First-principles data

Q: What does r2SCAN+rVV10 give for PbSrBaBr6 (P-31c)?
A: The calculated minimum direct band gap is 4.57 eV and the calculated fundamental gap including spin–orbit effects is 3.64 eV.